[r2SCAN molecular dynamics] graphite (0001), one impact of a neutral 14 eV Ar atom, incidence angle 45° from the surface normal, impact parameters 1.47 and 0.92 Å to two top-layer C atoms, slab at 0 K (remark: one trajectory, not a mean): max. Ar depth relative to the highest host atom (positive below, negative above) = -1.62 Å, closest-approach distance r_min of the projectile to any carbon atom = 2.02 Å, maximum recoil energy Er,max of C slab atoms = 1.29 eV
[transition-state theory on r2SCAN-D4//PBE0-D3(BJ)] the gas-phase reaction AlEt2Cl → AlHEtCl + C2H4 (remark: not checked against measurements; the saddle lies below the separated products): lg(k∞/s⁻¹) at T = 200 °C = -0.9, lg(k∞/s⁻¹) at T = 300 °C = 1.5, lg(k∞/s⁻¹) at T = 400 °C = 3.3